First-principles data

We ran rev-vdW-DF2 on inward diffusion of Si at the Al-terminated (110) surface of the γ phase of TiAl (indices of the four-atom cell, 1.5 Si atoms/nm², from its most stable site on the surface to that up to 2.15 Å deep) (remark: not checked against measurements; metastable, as a structure with a displaced host atom lies lower; a whole plane shifted sideways, so it may depend on the slab's size; a lower route may have been missed; rough, as the saddle is mainly a motion of other atoms; the saddle leads to a state with a displaced host atom) and found that its zero-point correction to the barrier is 0.02 eV and its rate prefactor (300 °C) is 9.1e+11 s⁻¹.